DFT results

When α-Bi2O2(SeO3) (Aem2) is calculated with r²SCAN with spin-orbit coupling, the spin splitting at the valence edge in r2SCAN is 0.000 meV, the spin splitting at the conduction edge in r2SCAN is 47 meV, the linear coefficient of the conduction edge's spin splitting in r2SCAN is 0.37 eV Å, the share of Rashba's pattern in the conduction edge's spins in r2SCAN is 2 % and the share of the conduction edge's spins on one axis in r2SCAN is 63 %.